* Mn diffusion along the Σ27 (115)[1-10] symmetric tilt grain boundary in fcc Cu: RPBE (remark: the same calculation in r2SCAN missed its lab check; may depend on the cell's width) E_m of the Mn interstitial/interstitialcy along [55-2] 0.92 eV